- CuAlSeS in I212121: r²SCAN average Bader volume of Cu 14.5 Å³, average Bader volume of Al 5.8 Å³, average Bader volume of Se 31.6 Å³, average Bader volume of S 27.8 Å³
- BiZr4N2S in P-6m2: r²SCAN average Bader volume of Bi 29.4 Å³, average Bader volume of Zr 13.8 Å³, average Bader volume of N 13.1 Å³, average Bader volume of S 21.7 Å³